Computed values

compound & symmetry & functional & remark & result \\
\hline
NaCaMnO4 & Pnma & r²SCAN+U & - & ρ 3.08 g cm⁻³; formation energy with respect to competing phases 12 meV/atom \\
ThCr2Si2-type Co$_2$SrP$_2$(001) surface & - & r2SCAN meta-GGA & on (001), N next to Sr, H to P and Sr & activation barrier E$_a$ for NH$_3$(ads) dissociation calculated with the r2SCAN functional 0.83 eV; NH$_3$ dissociation barrier starting from the gas-phase molecule at the r2SCAN level 0.16 eV; TS energy for NH$_3$ bond scission calculated with the r2SCAN meta-GGA 0.158 eV \\
NiCaSi$_2$O$_6$ & C2/c, monoclinic & HSE06 hybrid DFT & - & calculated band gap 5.98 eV \\
Hg7Cd4 & P-6m2 & r2SCAN meta-GGA & - & calculated band gap 0.00 eV \\
LiTbCu$_{2}$P$_{2}$(0001) surface & P$\bar{3}$m1, trigonal & r2SCAN meta-GGA & on (0001), N next to Li, H to Li and P & activation barrier E$_a$ for NH$_3$(ads) dissociation calculated with the r2SCAN functional 1.49 eV; NH$_3$ dissociation barrier starting from the gas-phase molecule at the r2SCAN level 0.78 eV; TS energy for NH$_3$ bond scission calculated with the r2SCAN meta-GGA 0.784 eV \\
Mn$_2$Mg$_3$LaO$_8$ & Amm2, orthorhombic & r2SCAN meta-GGA & - & formation energy per atom -2.46 eV atom⁻¹ \\
SnGe$_{11}$N$_{16}$ & Pm, monoclinic & r²SCANh & - & calculated electronic band gap E$_g$ with SOC included 3.29 eV; ρ 5.40 g cm⁻³ \\
chalcopyrite MgSiAs$_2$ & - & HSE06+D3 & - & formation energy per atom -0.37 eV atom⁻¹ \\
KLiMgTe2 & I-4m2 & r2SCAN meta-GGA & - & ρ 3.47 g cm⁻³; formation energy with respect to competing phases -17 meV/atom; cohesive energy per atom 2.95 eV atom⁻¹ \\
CdMg$_5$S$_6$ & P31m, trigonal & HSE06 hybrid DFT & - & calculated minimum direct band gap 4.11 eV \\
NaGeSbO$_5$(110) surface & C2/c, monoclinic & r²SCAN+rVV10 & - & E$_{surf}$ 1.41 J/m2 \\
PdMgLaSi$_2$ & P4/nmm, tetragonal & r²SCAN+rVV10 & - & B$_0$ 93 GPa \\